crystal; system; theory; remark; log10 of the net rate per site in s⁻¹, ignoring competing reactions (150 °C); log10 of the net rate per site in s⁻¹, ignoring competing reactions (250 °C); log10 of the net rate per site in s⁻¹, ignoring competing reactions (350 °C); log10 of the net rate per site in s⁻¹, ignoring competing reactions (450 °C)
methylated a-SiO₂ representing SiOCH, with surface densities of 2.8 nm⁻² for Si-CH₃ and 1.4 nm⁻² for OH; reaction O-H* + HfCp2Cl2 → O-Hf(C5H5)Cl2* + CpH (HfCp2Cl2 = dichlorobis(cyclopentadienyl)hafnium), 1.45 nm² cell, gas at 10 Pa; transition-state theory on HSE06-D3(BJ)//r2SCAN+rVV10; "r2SCAN+rVV10 missed its lab check on sticking probabilities; a lower path may exist; one patch of a glass that a learned potential made; the slab may have a lower form; with estimated vibrations"; -6.2; -5.5; -5.1; -4.7